Simulation summary

Q: What does r²SCAN give for Ge2 Rh2 Th1 [P4/nmm]?
A: The formation energy is -0.94 eV per atom.

Q: What does r²SCAN give for Au4 Rb1 Th1 [P6/mmm]?
A: The formation energy is -0.56 eV per atom.

Task: estimate the PBEsol result for Ir15 Li2 Mo3 [C2/m].
Answer: formation energy -0.23 eV per atom

Q: What does PBEsol give for Li1 Mg2 Pt2 [Immm]?
A: The formation energy is -0.65 eV per atom.

Q: What does r²SCAN+rVV10 give for SrSnN2 [R-3m]?
A: The formation energy is -0.51 eV per atom.

Q: What does r²SCAN+rVV10 give for La2 Pb1 S4 [Cc]?
A: The formation energy is -2.01 eV per atom.

Q: What does r²SCAN give for C1 Re1 Ti2 [P4/mmm]?
A: The formation energy is -0.55 eV per atom.

Task: estimate the r²SCAN+rVV10 result for BaCa3Te4 [P63/mmc].
Answer: formation energy -1.94 eV per atom

Q: What does PBEsol give for O6 Pd1 Sr2 Ti1 [C2/m]?
A: The formation energy is -2.39 eV per atom.

Q: What does r²SCAN give for B4 Lu1 Os1 [Cmmm]?
A: The formation energy is -0.63 eV per atom.

Q: What does optB86b-vdW give for Hg1 O2 Pt1 [R-3m]?
A: The formation energy is -0.42 eV per atom.

Q: What does r²SCAN+rVV10 give for Hg1 Pd2 [Pnma]?
A: The formation energy is -0.23 eV per atom.